With rev-vdW-DF2, we obtain for the cyclo[CCH(O)CH2CH2CCHCH2CH2] surface species on rhodium (111) a q_ads (Bader) of -0.68 e, a ΔΦ upon adsorption (1 adsorbate per 1.01 nm²) of -1.06 eV and a highest-frequency harmonic mode of the adsorbate of 2998 cm-1.
With CCSD(T)//ωB97X-D3(BJ), we obtain for the gas-phase DI channel e⁻ + BCl2(NSi2H6) → 2e⁻ + BCl(NSi2H6)⁺ + Cl (remark: not checked against measurements) a thermodynamic energy threshold E_thr at 0 K of 11.31 eV.
Calculations on the reaction cyclo[C(CH2CH3)(SiCl)CHCHCHCH]* → (EtCp)* + SiCl* on Ni/Si-terminated NiSi(111) with rev-vdW-DF2 (remark: not checked against measurements; the surface itself rearranges) yield a ΔEr (each adsorbed species calculated separately) of -0.87 eV.
With transition-state theory on rev-vdW-DF2//r2SCAN+rVV10, we obtain for H2 adsorbed on AlN(0001), with NH2 on three in four of the top Al atoms and NH3 on the rest, carrying the product of N-H* + Ru(EtCp)2 → N-Ru(EtCp)* + EtCpH (in-plane cell area 1.00 nm², pressure of the gas 10 Pa) (remark: not checked against measurements; the polar slab has an unscreened field; the precursor's own reaction is doubtful; the reference surface relaxed to a lower form) a log₁₀ of the equilibrium fractional surface coverage of the undissociated molecule at 250 °C, reactions excluded of -7.3.
Calculations on the etch step H(g) → H (on its neighbour O), with none of the surface's bonds parted (the first reaction of H• near the Si-O back bond of (*O)2(*S)SiF; S in place of one of the site's O neighbours) on OH-covered SiO2 (101) surface (α-cristobalite model) with 4.9 (Si-O)3Si-OH groups per nm² (1.63 nm² surface cell) with transition-state theory on RPBE//r2SCAN+rVV10 (remark: r2SCAN+rVV10 missed its lab check on barriers; another bond may react more easily; semilocal DFT tends to lower or remove radicals' barriers) yield a common logarithm of the reaction frequency per free site in s⁻¹ at 25 °C, gas supplied at 1 Torr of -21.0, a common logarithm of the reaction frequency per free site in s⁻¹ at 250 °C, gas supplied at 1 Torr of -9.8 and a common logarithm of the reaction frequency per free site in s⁻¹ at 600 °C, gas supplied at 1 Torr of -3.9.
Calculations on an O vacancy near the interface of amorphous HfO2 on amorphous In3GaZn2O8 (6.6 Å into the amorphous In3GaZn2O8 from interface 2, at a site bonded to 1 Ga + 1 In + 1 Zn, Fermi level at the VBM of amorphous In3GaZn2O8, against O2 molecules) with hybrid DFT (HSE06) (remark: one site in one model; not checked against measurements) yield an E_f (q = 0) of 3.32 eV.
Calculations on the reaction CH3F* → CH3* + F* on N/Ti-terminated TiN(100) with rev-vdW-DF2 yield a r(C···F) of the scissile bond in the transition structure of 1.85 Å, a ν_imag of the transition state (magnitude, slab frozen) of 478 cm-1, a Q_ads^TS (Bader, net) of -0.39 e and a ΔE_ZPE‡ for the forward reaction of -0.12 eV.
With rev-vdW-DF2, we obtain for CCCHO adsorbed on Ru(10-15) (remark: this method missed its lab check) a formation energy relative to CH4(g), H2O(g) and H2(g) of 2.99 eV.
With DFT-PBEsol, we obtain for the band of the antisymmetric Si-H stretch of SiH3 bonded to Si (4 modes per cell) at the reacting site after the step Si2H6(g) → SiH3* + SiH3* (at the two atoms of one dimer (bare Si and bare Si)) on otherwise H-covered Si0.5Ge0.5(001)-2×1 (2.5 nm² cell) (remark: the product may have lower forms) a mean internuclear distance r of the bonds taking part in the stretch of 1.501 Å.
Calculations on TS3 for Sc–O cleavage by H3PO4 in the Sc2O3 cluster model Sc(OH)F(H2O)-OSc(OH)2(H2O) in aqueous solution (3 further explicit waters, etchant at 1 mol/L, a path on which the metal first binds the new group; at this point: Sc-O breaks) with B3LYP-D4/C-PCM yield a Sc(central)–O(leaving) bond length of 3.099 Å and a modulus of the imaginary frequency ωi of 92 cm-1.
With optB88-vdW//r2SCAN+rVV10, we obtain for the reaction MoCl5 → MoCl4* + Cl* at a full inhibitor layer of benzaldehyde (bound by benzaldehyde → C7H5O* + ½ H2; 2.0 per nm²), less one molecule per cell, on clean Mo(110) (1.54 nm² supercell) (remark: not checked against measurements; other bonds change too) a reaction energy to the adsorbed products, relative to the separated reactants of -6.65 eV.
With transition-state theory with Eckart tunneling on ωB97M-V//ωB97X-D3(BJ), we obtain for the gas-phase protolysis MoH2Cp2 + HCl → MoHCp2Cl + H2 (remark: this method missed its lab check on rates) a log10 of the reaction efficiency k/k_coll at 100 °C in the high-pressure limit of -18.3, a log10 of the reaction efficiency k/k_coll at 200 °C in the high-pressure limit of -15.2, a log10 of the reaction efficiency k/k_coll at 300 °C in the high-pressure limit of -13.1 and a log10 of the reaction efficiency k/k_coll at 400 °C in the high-pressure limit of -11.6.
With DFT (r2SCAN), we obtain for the H–C complex (H_i–C_Si) in β-silicon nitride (lowest-energy configuration for each charge state) (remark: not checked against measurements) a minimum eigenvalue of the elastic dipole tensor P(q = -1), electron chemical potential at the VBM (positive for a defect that expands the host) of -15.4 eV, an intermediate principal component of the defect elastic dipole in charge state -1, Fermi energy at the valence-band maximum, positive for a defect that expands the host of -4.6 eV and a P1 in the -1 charge state for EF = Ev (elastic dipole principal values ordered P1 ≥ P2 ≥ P3, positive for dilatation of the crystal) of 5.1 eV.
With r2SCAN+rVV10, we obtain for the band of the symmetric Si-H stretch of SiH2 bonded to Cl and Sn (one mode per cell) at the reacting site after the step SiH2Cl2(g) → SiH2Cl* + Cl* (at the two atoms of one dimer (bare Si and bare Sn)) on otherwise H-passivated Si(001)-(2×1) surface (cell area 2.4 nm²) (remark: not checked against measurements; this method's intensities are noisy on Si and Ge, and weak ones by twofold or more; the product may have lower forms) an IR intensity per cell with the field normal to the surface of 12 km/mol.
Calculations on P42/nmc HfO2 containing 6.25 cation% Y, compensating O vacancies on 1.56% and further uncompensated O vacancies on 1.56% of the O sites (stress-free, Hf30Y2O62 SQS supercell, one configuration) with DFT (LDA) (remark: the same calculation in r2SCAN+rVV10 missed its lab check; the tetragonal cell is distorted, and is tetragonal only on average) yield a ΔE relative to the polar Pca2_1 phase of 19.5 meV per formula unit.
Calculations on a Ca atom occupying an Al lattice site (Ca_Al) in alpha-aluminum oxide in R-3c (chemical potentials referenced to the elemental phases) with r2SCAN with HSE06 band edges (remark: not checked against measurements) yield a formation energy with the Fermi level at midgap of 2.49 eV and a favored charge state for the Fermi level at the gap center of -1 e.
With hybrid DFT (HSE06), we obtain for O-deficient site (V_O) with added N close to the a-Al2O3/a-InGa3Zn2O8 interface (a-Al2O3 side of interface 1, d = 0.7 Å) (remark: one site in one model; a lower structure may be missing; a lower electronic state wasn't relaxed; includes a wider rearrangement of the stack; its depth differs with its charge; not checked against measurements) a binding energy of N relative to a free N atom (positive if bound), Fermi level at the VBM of amorphous InGa3Zn2O8 of 1.98 eV.
Calculations on Te on C's site in 4H-SiC in P63mc (4H polytype, quasi-cubic (k) C site, neutral, averaged over directions) with r2SCAN + T-matrix and Boltzmann transport (remark: this method missed its lab check) yield a number density of defects degrading the 300 K lattice thermal conductivity by 10% of 1e+18 cm⁻³ and a number density of defects degrading the 300 K lattice thermal conductivity by 50% of 3.1e+19 cm⁻³.
Calculations on the gas-phase dissociation GaH2(OEt)⁻ → GaH2⁻ + OEt with ωB97M-V//ωB97X-D3(BJ) (remark: not checked against measurements; a structure keeps a stray imaginary mode) yield an energy of dissociation at 0 K of 2.99 eV.
Calculations on Pt on Ge's site in diamond-cubic Ge in Fd-3m (neutral) with DFT-PBEsol (remark: rough, as its electronic state depends on the k-points; the host's gap nearly or wholly closes in this functional; rough, as an atom is too loosely held to be harmonic; the force constants are rough) yield a longitudinal force constant ΦL(Pt–Ge) for the 4 Ge atoms nearest to Pt of 8.5 eV/Å².
With unimolecular rate theory on r2SCAN-D4//PBE0-D3(BJ), we obtain for gaseous Ru(dmpd)2 (10 Pa in 100 Pa of N2, dmpd: 2,4-dimethylpentadienyl) (remark: the same calculation in ωB97M-V missed its lab check on main-group rates) a decadic logarithm of the maximum total rate coefficient for single-step unimolecular decomposition in s⁻¹ at 100 °C of -33.5, a decadic logarithm of the maximum total rate coefficient for single-step unimolecular decomposition in s⁻¹ at 200 °C of -21.9, a decadic logarithm of the maximum total rate coefficient for single-step unimolecular decomposition in s⁻¹ at 300 °C of -14.2, a decadic logarithm of the maximum total rate coefficient for single-step unimolecular decomposition in s⁻¹ at 400 °C of -8.9 and a temperature at which the maximum estimate of the total one-step unimolecular dissociation rate reaches 0.01 s⁻¹ of 595 °C.
Calculations on gaseous NH2 (name: amino radical) with ωB97X-D3(BJ) yield a zero-point vibrational energy of 0.522 eV.
With PBEsol on rescaled r2SCAN geometries, we obtain for a free-standing 1.98 nm thick (111) film of TiSi2 in Fddd (with a the shortest axis and c the longest, 32 atomic layers, both faces Si-terminated and cut 0.28 Å above the next Si layer) (remark: this method missed its lab check on elements' work functions; partly reconstructed from the ideal cut) a work function Φ of 4.99 eV.
With PBE0-D3(BJ) on r2SCAN+rVV10 geometries, we obtain for the reaction Ti-O + H2 → Ti-H + H-O of one molecule with one Ti-O bond in amorphous TiO2 (at one 1.92 Å bond picked as typical, with the attacked Ti bonded to 6 O, and the leaving O to 3 Ti at angles of 102° and 160° to the bond) (remark: the same calculation in r2SCAN+rVV10 missed its lab check on reaction energies; a learned potential made the glass; other bonds change too; the search is unsure in glasses with a metal; reducing the cations instead may be far more favourable; the attacked bond doesn't fully break) a ΔrE relative to the infinitely separated molecule and glass, negative if exoergic of 1.52 eV.
With rev-vdW-DF2, we obtain for a parallel bilayer of boron phosphide on MoS2 in AbA Ab stacking (sites lettered from the bottom, anions in capitals, strained to a common lattice) (remark: not checked against measurements; sensitive to the choice of valence shells) an energy relative to AbA Bc stacking of 43.65 meV per unit cell and a vdW gap d_vdW (atomic plane to atomic plane) of 3.572 Å.
Calculations on electron-impact ion-pair formation from gas-phase SnCl(OH) giving Sn(OH)⁺ and Cl⁻ with r2SCAN-D4//ωB97X-D3(BJ) (remark: not checked against measurements) yield a thermodynamic energy threshold E_thr at 0 K of 7.41 eV.
Calculations on an ordered monolayer of the phosphonic acid C4H11O3P (R-PO(OH)2 → RPO3H* + ½ H2, R = butyl) on clean Co(0001) (areal density 4.76 nm⁻², 1-molecule supercell) with rev-vdW-DF2 (remark: this kind of calculation missed its lab check) yield a d_SAM (top uncoated-surface atom to top adsorbate atom, excl. H) of 7.7 Å.
Calculations on Si-O bond breaking by OH⁻(aq) in SiO2 modeled as a Si(OH)2F-OSi(OH)3 cluster (1 M etchant, 6 more waters treated explicitly, associative channel) with r2SCAN-D4/SMD//B3LYP-D4 (remark: this method missed its lab check; the change with temperature is unreliable) yield a log10 of the per-bond transition state theory rate in s⁻¹ at 80 °C in 1 M etchant of 6.2.
With rev-vdW-DF2, we obtain for CHNH2(ads) → NH2(ads) + CH(ads) on mixed-terminated (Al/Ni) NiAl(110) (remark: this method missed its lab check) an ETS − EIS, with the adsorbed reactant as initial state of 0.91 eV.
With rev-vdW-DF2, we obtain for the band of the symmetric Si-C stretch of CH3 bonded to Si (one mode per cell) at the reacting site after the step SiMe3(NMe2) → SiMe3* + NMe2* on bare (-111) surface of monoclinic HfO2 (cell area 1.3 nm²) (remark: the product may have lower forms) a mean internuclear distance r of the bonds taking part in the stretch of 1.877 Å.
Calculations on cubic rocksalt (B1) Al0.75Sc0.25N doped with zirconium on 12.5% of the cation sites, charge-balanced by vacancies on 4.17% of the cation sites (stress-free, Al28Sc12Zr6N48 SQS supercell, one configuration) with HSE06 on r2SCAN+rVV10 geometries (remark: this method missed its lab check) yield a computed band gap (counting any defect levels) of 1.52 eV.
Calculations on the vacancy–N complex (v_O–N_O) in ordered Hf0.5Zr0.5O2 in Pc (polar orthorhombic phase, Hf and Zr in alternate (001) planes, charge 0, spin 1/2, on the O site with 1 Hf and 2 Zr at a mean 2.11 Å and the O site with 2 Hf and 2 Zr at a mean 2.19 Å, about C1 symmetry, nucleus: Zr with 6 O at 2.10 to 2.22 Å, with the most spin) with DD-PBE0 on HSE06 geometries (remark: the isotropic part lacks core polarization) yield a ⁹¹Zr anisotropic hyperfine coupling constant b (A∥ = a + 2b) of -16.3 MHz.